Formula; Space group; Theory; Remark; Magnetic moment [μB/atom]
Ti2Er2O7 pyrochlore; -; r2SCAN+U; 4f moments left out; 0.00
NbZrS3; #11; r²SCAN; -; 0.00
Li31MnO8Cl16; P4mm; r²SCAN; the magnetic order is undecided; 0.07
Cu2ZnSiS4; P21/m; r2SCAN+rVV10; -; 0.00
Ni47Mn16B; #139; r²SCAN; -; 1.37
Lu2Zn6Th2O6S7; P-4m2; r²SCAN; -; 0.00
LiTlMg2Zn4S8; Pmn21; r2SCAN+rVV10; -; 0.00
B33 ZrNi; Cmcm; r²SCAN; -; 0.00
Al12Co10SrLi7; #38; r²SCAN; the magnetic order is undecided; 0.09
P2Te3; P21/c; r2SCAN+rVV10; -; 0.00
Hf3Y3LaN8; #36; r²SCAN; -; 0.00
Ag3In2(PO4)3; Ia-3d; HSE; -; 0.00
TcV2; #164; r²SCAN; -; 0.00
Al2Zn12LiCs; #164; r2SCAN+rVV10; -; 0.00
CaRh2P; Cmcm; r²SCAN; -; 0.00
Ta2Ti22O49; #25; r2SCAN+U; -; 0.00